{"formula": "GaInO₃ II", "xc": "DFT (r2SCAN)", "average linear thermal expansion coefficient at 300 K [10⁻⁶/K]": 5.6, "linear thermal expansivity α averaged over the range 300–1000 K [10⁻⁶/K]": 7.1, "full-QHA average linear expansion coefficient α at 300 K [10⁻⁶/K]": 5.8, "mean Gruneisen coefficient γ(300 K)": 1.18, "thermal pressure coefficient γ_V at 300 K [MPa/K]": 3.2, "zero-point volume expansion [% of volume]": 0.70}
{"formula": "Ba3In2O6", "sg": "I4/mmm", "xc": "DFT (r2SCAN)", "average linear thermal expansion coefficient at 300 K [10⁻⁶/K]": 13.3, "full-QHA average linear expansion coefficient α at 300 K [10⁻⁶/K]": 14.5, "mean Gruneisen coefficient γ(300 K)": 1.87, "thermal pressure coefficient γ_V at 300 K [MPa/K]": 3.9, "zero-point volume expansion [% of volume]": 0.64}